hybrid DFT (HSE06) gives a Nb$_{2}$SnO$_{6}$(001) slab [#15] (d$_{slab}$ = 11.1 Å) an electron affinity of 3.98 eV.
r2SCAN+rVV10 predicts that AlMn [#221] has a density of states within about 0.4 eV of the Fermi level of 0.512 states/eV per atom, a spin polarisation near the Fermi level of -37.56 % and a largest spin moment on one atom of 3.346 μB. In experiments on AlMn (τ, P4/mmm), the ordered moment is 1.94 μB (for Mn).
DFT (r2SCAN) predicts that Cd$_{2}$ZnBe$_{2}$SSe$_{4}$ [#8] has an electron effective mass of 0.19 m_e.
HSEsol predicts that Sc3In5 [Cmmm] has a density of states within about 0.4 eV of the Fermi level of 0.460 states/eV per atom.
SOGGA gives tungsten at the molybdenum position (W$_{Mo}$) in RhMo$_{2}$Ta$_{3}$ [#123] (1 of 8 replaced) a density of states within about 0.4 eV of the Fermi level of 0.649 states/eV per atom.
PET-OMAD-S (machine-learned potential) gives Ti substituting for Ta (site 1 of 2) in TaNbAsP [Pc] (1 in 8) a substitution energy of -0.64 eV.
DFT (r2SCAN) gives the (100) surface of ZrRh2 [Pnma] (5.5 Å film) a density of states within about 0.2 eV of the Fermi level of 0.779 states/eV per atom.
DFT (LDA) predicts that Cd substituting for Ga (site 2 of 7) in Ga7AlP4As4 [R3m] (4.76% Cd) has a calculated widest gap near the Fermi level of 0.523 eV and a calculated gap between filled and empty levels of 0.000 eV.